Formula; Case; Method; Remark; Result
glassy Al18.8Si18.8O56.2N6.2; -; r2SCAN+rVV10; a learned potential made the glass; "mean Born charge (Al) 2.75 e; mean Born charge (N) -2.05 e; mean Born charge (O) -1.74 e; mean Born charge (Si) 3.18 e"
amorphous Zr53Ta35Y12 oxide; -; r2SCAN+rVV10; a learned potential made the glass; "harmonic heat capacity (100 K) 0.153 J/(g K); harmonic heat capacity (150 K) 0.233 J/(g K); harmonic heat capacity (200 K) 0.295 J/(g K); harmonic heat capacity (250 K) 0.341 J/(g K); harmonic heat capacity (300 K) 0.375 J/(g K); harmonic heat capacity (400 K) 0.418 J/(g K)"
glassy Sr20.5Si20.1Ti2.1O41.8N15.5; -; DFT-HSE06; a learned potential made the glass; calculated gap with tail states 3.962 eV
glassy silver-antimony-tellurium (3.9 at.% Ag, 33.6 at.% Sb and 62.5 at.% Te); -; r2SCAN+rVV10; a learned potential made the glass; "harmonic heat capacity (100 K) 0.170 J/(g K); harmonic heat capacity (150 K) 0.185 J/(g K); harmonic heat capacity (200 K) 0.191 J/(g K); harmonic heat capacity (250 K) 0.194 J/(g K); harmonic heat capacity (300 K) 0.196 J/(g K); harmonic heat capacity (400 K) 0.197 J/(g K)"
amorphous SrTiO3; interstitial Cu, mean over sites; DFT-HSE06; "this method missed its lab check; a learned potential made the glass; only 3 of 6 sites gave a value; often inside a band"; "vertical level above valence band (charge +2 to +3) -0.49 eV; vertical level below conduction band (charge +2 to +3) 5.36 eV"
glassy indium-germanium-tellurium-selenium (11 at.% In, 17 at.% Ge, 46 at.% Te and 26 at.% Se); -; r2SCAN with HSE06's shift; a learned potential made the glass; refractive index at 1550 nm 3.721
amorphous Ta74Bi14Ti12 oxide; -; DFT-r2SCAN; a learned potential made the glass; static dielectric constant 21.607
amorphous HfSiO4; Sb on Hf's site; DFT-HSE06; "this method failed its lab check; a learned potential made the glass"; "standard deviation over sites of the transition level above valence band (+1/0) 0.25 eV; standard deviation over sites of the transition level above valence band (0/-1) 0.29 eV; standard deviation over sites of the transition level above valence band (+1/-1) 0.25 eV"